First-principles data

r2SCAN+rVV10 run on Ga(NMe2)3 adsorbed on hydroxylated wurtzite ZnO(0001), with 5.6 bridging OH per nm², 0.92 intact molecules per nm² (remark: the slab has an unscreened polarization field; a bond of the surface opens) finished: shortest adsorbate–surface N–Zn distance = 2.07 Å, shortest adsorbate–surface Ga–O distance = 1.85 Å, largest change in Ga–N bond distance upon adsorption = 0.151 Å, largest change in C–N bond distance upon adsorption = 0.031 Å
r2SCAN-D4//ωB97X-D3(BJ) run on the gas-phase dissociative electron attachment e⁻ + AlMe3(CO) → AlMe2(CO) + CH3⁻ (remark: not checked against measurements) finished: thermodynamic threshold (T = 0 K) = 2.74 eV
binary-encounter-Bethe (BEB) theory on Hartree-Fock orbitals with an ωB97M-V threshold run on gaseous TiCpCl3, name: trichloro(cyclopentadienyl)titanium (remark: not checked against measurements; Hartree-Fock's electronic state may differ from DFT's) finished: total ionisation cross section σ_ion for 10 eV electrons = 0.0631 Å², total ionisation cross section σ_ion for 12 eV electrons = 0.653 Å², total ionisation cross section σ_ion for 15 eV electrons = 2.85 Å², total ionisation cross section σ_ion for 20 eV electrons = 7.78 Å², total ionisation cross section σ_ion for 30 eV electrons = 14.8 Å², total ionisation cross section σ_ion for 50 eV electrons = 20.7 Å²
PBE0-D3(BJ)//ωB97X-D3(BJ) run on gaseous MnOF2, name: difluorooxomanganese (remark: not checked against measurements; the double hybrid and the other functionals disagree) finished: E(neutral) − E(anion) with both at the neutral equilibrium geometry = 2.04 eV
rev-vdW-DF2//r2SCAN+rVV10 run on amorphous Si3N4 with 4.3×10¹⁴ cm⁻² NH2 and 4.3×10¹⁴ cm⁻² NH, reaction N-H* + Hf(NO3)4 → N-Hf(NO3)3* + HNO3 at a full inhibitor layer of acetic acid (bound by AcOH + NH2* → C2H3O2* + NH3; 4.3 per nm²), simulation cell cross-section 1.16 nm² (remark: not checked against measurements; from a constrained structure, not a true saddle; its edge-sharing tetrahedra may be unusually reactive; one patch of a glass that a learned potential made; the slab has a lower form) finished: transition-state energy referenced to the reactants at infinite separation = 0.80 eV, Ea from the adsorbed state = 1.90 eV, change in transition-state energy on inhibition, inhibited minus uninhibited, most favourable site on each surface = 1.36 eV
r2SCAN-D4/SMD//B3LYP-D4 with no outer waters run on aqueous-phase complex formation step [CrCl2(H2O)4]⁺ + Cl⁻ ⇄ [CrCl3(H2O)3] + H2O (remark: the same calculation in ωB97M-V/SMD missed its lab check; the method's mean absolute error on like measurements is 8.8 log units) finished: log10 of the complex formation constant at 25 °C = 8.8
HISS run on α-Al2O3 [R-3c], interstitial O, net spin 2 μB at charge +2 and 1 μB at charge +1 (remark: the same atoms are lower as another defect; the spin is unsure; such values missed their lab check) finished: vertical emission energy for radiative electron capture at charge state +2 = 6.99 eV, vertical excitation energy from the VBM to the defect level, initial charge state +2 = 2.46 eV
DFT-r2SCAN run on cubic Nb [Im-3m, no. 229], S_Nb (remark: not checked against measurements) finished: formation energy above that of the most favorable S site = 0.49 eV